Computed values

With RPBE, we obtain for the (001) surface of rock-salt InP (Fm-3m) (16.4 Å film) a WF of 4.6 eV. When InP (zincblende, F-43m) is measured, the work function is 4.65 eV.
With PBEsol+SOC, we obtain for TaNb₂C₃ (I4/mmm, No. 139) a calculated band gap of 0.0 eV.